First-principles data

| Formula | Space group | Case | Functional | Remark | Result |
|---|---|---|---|---|---|
| Zr₃Al | Pm3̄m | random vacancies on the Al sublattice, 23% of Al sites, equivalent to 5.8 per 100 total lattice sites, no thermal vibrations, isotropic average | r2SCAN + Kubo-Greenwood on PBEsol geometries | the extrapolation to zero broadening is over 20% unsure; may be somewhat high, as the method gives the perfect crystal a resistivity too | electrical resistivity in the T → 0 limit 57.3 μΩ-cm; concentration-normalised residual resistivity of the defects 9.9 μΩ cm per % of sites |
| B₄C | Cm | silver at an interstitial site | HSE06 | a lower state may be missing; less sure for a partly filled d or f shell; a charge may not be stable; the host's gap may be too narrow; the guest may have taken a host atom's site; this method missed its lab check | trap level Et − Ev (−/2−) 3.20 eV; trap depth Ec − Et (−/2−) 0.61 eV; trap level Et − Ev (2−/3−) 3.20 eV; trap depth Ec − Et (2−/3−) 0.61 eV |
| gas-phase ligand exchange CoCl2 + Al(N(CH3)2)3 → Co(N(CH3)2)Cl + Al(N(CH3)2)2Cl | - | - | transition-state theory with Eckart tunneling on PW6B95-D3(BJ)//ωB97X-D3(BJ) | not checked against measurements; in ωB97M-V at 300 °C it's limited by collisions, so only an upper bound; part of the path wasn't followed, so the barrier may be higher; overstated, as the saddle lies below the reactants; the pair may be trapped as a complex | log₁₀ of the second-order rate constant (cm³ molecule⁻¹ s⁻¹) in the infinite-pressure limit at 100 °C -9.6; log₁₀ of the second-order rate constant (cm³ molecule⁻¹ s⁻¹) in the infinite-pressure limit at 200 °C -9.5; log₁₀ of the second-order rate constant (cm³ molecule⁻¹ s⁻¹) in the infinite-pressure limit at 300 °C -9.5; log₁₀ of the second-order rate constant (cm³ molecule⁻¹ s⁻¹) in the infinite-pressure limit at 400 °C -9.5 |
| β-Ga₂O₃ | - | lithium-for-gallium substitution, charge +1, spin 3/2, on the Ga site with 4 O at a mean 1.84 Å, about Cs symmetry, nucleus: Ga with 6 O at 1.93 to 2.06 Å, 2.03 Å from the atom with the most spin, mean of 2 alike | DD-PBE0 on HSE06 geometries | the ground state is unsure | e²qQ/h for ⁶⁹Ga 13.6 MHz; site spin magnetisation (Voronoi-cell integration) -0.007 electrons |
| aqueous conversion of [Ce(C10H13N2O8)(H2O)2] (distorted dodecahedral, doublet, ligand bound by 2 amine N and 4 carboxyl O, protonated at carboxyl O) to [Ce(C10H13N2O8)(H2O)] (pentagonal bipyramidal, doublet, ligand bound by 2 amine N and 4 carboxyl O, protonated at carboxyl O) | - | balanced by liquid water; ligand, in any protonation state: ethylenediaminetetraacetate | LC-ωPBE-D3(BJ)/SMD//B3LYP-D4 with no outer waters | not checked against measurements | standard Gibbs energy change (ΔG°, 25 °C) 1.5 kJ mol⁻¹ |
| initially bare Mo(100), then modified (added N: 1.3 per nm²) | - | recoil ejection of MoN from the surface, kick along the outward normal to the group MoN as a whole with ligands that it shared with its neighbours, which has 9 Mo-Mo and 4 N-Mo bonds to the surface and whose Mo lies 0.60 Å below the highest atom, 0.79 nm² cell at 0 K, one trajectory after a recoil of 8.047 eV, the departing fragment being the kicked atoms with any ligands that hung on them, less any that have broken away | r2SCAN molecular dynamics | - | kinetic energy of the departing fragment along the surface normal at t = 15.04 fs 6.28 eV; kinetic energy of the departing fragment along the surface normal at t = 30.85 fs 4.09 eV; kinetic energy of the departing fragment along the surface normal at t = 53.29 fs 2.49 eV; kinetic energy of the departing fragment along the surface normal at t = 75.75 fs 2.96 eV; kinetic energy of the departing fragment along the surface normal at t = 101.01 fs 1.30 eV; kinetic energy of the departing fragment along the surface normal at t = 145.92 fs 1.14 eV |
| S at the Σ5 CSL twist boundary on the (001) plane of fcc Ir | - | occupying Ir lattice sites, 2.71 solutes per nm² | LAK + Landauer transport | the same calculation in r2SCAN missed its lab check on pure metals' clean boundaries; the solute changed the boundary's structure; may not be converged | additional specific resistance due to the solute 0.221 fΩ m²; resistance-area product 0.844 fΩ m²; mean probability of electron backscattering at the interface 62.7 %; specific Landauer conductance (per unit area) 0.7429 ×10¹⁵ S/m² |
| bare Pt(111) slab | - | surface Pt atom (bonded to 9 Pt, and to Ti of the adsorbate; 0.2 Å above the adsorbate-free surface's top heavy atom; one of 2 alike) beside the adsorbed product of the step TiCl3* → TiCl2* + Cl* (earlier: TiCl4 dissociates at its bond to Cl), adsorbed at a surface density of 0.94 × 10¹⁴ per cm² | r2SCAN on r2SCAN+rVV10 geometries | the program warned about the relaxation's electronic state; the product may have lower forms | atoms-in-molecules (AIM) charge on Pt in the ground state -0.29 e; Bader charge of Pt with the core hole (hole charge included) -0.21 e |
| amorphous Ga-Zn oxide (Ga:Zn = 5:1) | - | Ga atom (bonded to 4 O; to 5 O without the defect; 3.90 Å from the defect) at interstitial H (charge -1; as a hydroxyl; nearest metals Zn at 2.2 Å, Ga at 2.6 Å, Ga at 2.7 Å, Ga at 2.8 Å and Ga at 2.9 Å) | r2SCAN | such values missed their lab check; a learned potential made the glass; metals trap two of the electrons; includes a lasting rearrangement of the glass | ⁷¹Ga C_Q 14.4 MHz; electric field gradient asymmetry parameter 0.23 |
| reaction Ni(iPr-dad)2* → Ni(CH3CH(CH3)NCHCHNC(CH3)CH3)(iPr-dad)* + H* on Al/Ni-terminated NiAl(110) precovered with 1.8 CH3CH(CH2)CH3 per nm² | - | 1.64 nm² cell, iPr-dad: 1,4-diisopropyl-1,4-diazabutadiene | r2SCAN+rVV10//rev-vdW-DF2 | the same calculation in rev-vdW-DF2 missed its lab check on clean surfaces' barriers; any barrier to entering the layer is left out | Ea,app (from the gas-phase reactant) -0.42 eV |
| reaction SiHCl3* → SiCl3* + H* on Si-terminated PtSi(011) (axes b < a < c) precovered with 3.8 CH2CHCH2 per nm² | - | surface cell area 1.58 nm² | harmonic transition-state theory on RPBE//rev-vdW-DF2 | the barrier may be too high, as the path starts above the reactants' lowest state; may be too fast, as any rise to the separated fragments isn't counted; the reactant is unbound in this method, so this means little | decadic logarithm of the forward rate coefficient in s⁻¹ at 200 °C -1.2; decadic logarithm of the forward rate coefficient in s⁻¹ at 300 °C 1.1; decadic logarithm of the forward rate coefficient in s⁻¹ at 400 °C 2.8 |
| polar orthorhombic (Pca21) ZrO2 with Nd on 6.25% of the cation sites and compensating vacancies on 1.56% of the O sites | - | (111) film at +2% biaxial strain, one quasi-random Zr30Nd2O63 cell, uniform polarization reversal with oxygen crossing the cation planes, through Pbcm | r2SCAN+rVV10 | this method missed its lab check; real films switch at far lower fields | Ec,int from the path's maximum slope, forward direction 16.4 MV/cm; Ec,int from the path's maximum slope, backward direction 14.8 MV/cm |
| α-cristobalite SiO2(101) with 4.9 single silanols per nm² | - | etch step (*O)3SiCl + H2O(g) → (*O)2SiCl(OH) + *OH (H2O breaking the Si-O back bond), 1.63 nm² cell | transition-state theory on r2SCAN+rVV10 | this method missed its lab check on barriers; a higher saddle may lie on the way | log10 of the elementary-step rate constant in s⁻¹ from the adsorbed state at T = 25 °C -15.9; log10 of the elementary-step rate constant in s⁻¹ from the adsorbed state at T = 250 °C -3.7; log10 of the elementary-step rate constant in s⁻¹ from the adsorbed state at T = 600 °C 2.8 |
| F interstitial in amorphous In-Ga-O (In:Ga = 1:1) | - | - | HISS | a learned potential made the glass; not checked against measurements; a lower hop is often missed; one hop doesn't show how mobile it is | site-to-site standard deviation of the lowest single-hop migration barrier of F in charge state -1 0.37 eV |
| amorphous-phase In₂O₃ | - | metal with a share of the trapped electrons at an O vacancy holding one H (charge -1; with two electrons trapped on metals) | HSE06 ΔSCF on r2SCAN geometries | not checked against measurements; a learned potential made the glass; without the cell's charged background, about 0.2 eV higher per unit of positive charge; most sites may ionize in a larger cell; some sites aren't minima in HSE06; some sites include a lasting rearrangement of the glass; most sites are probably less stable than at charge +1 | In 3d BE shift vs. the defect-free film's In mean (average of 17 In sites) -0.36 eV; ΔEB(In 3d) relative to the In average in the defect-free film (minimum of 17 In sites) -0.84 eV; In 3d binding energy minus its mean over In atoms in the defect-free film, highest of 17 sites where the atom in question is In 0.05 eV; ΔEB(In 3d) relative to the In average in the defect-free film (mean of the 3 sites coordinated to 3 O) -0.43 eV; ΔEB(In 3d) relative to the In average in the defect-free film (mean of the 8 sites coordinated to 4 O) -0.41 eV; ΔEB(In 3d) relative to the In average in the defect-free film (mean of the 5 sites coordinated to 5 O) -0.28 eV |
| NiSi | Pnma | scandium-for-nickel substitution, rich limits from the elemental reference phases or the onset of spontaneous vacancy formation, neglecting secondary compound phases | r2SCAN | not checked against measurements | solution energy of Sc under Ni-rich conditions, relative to bulk Sc 2.16 eV; solution energy of Sc under Si-rich conditions, relative to bulk Sc 1.21 eV |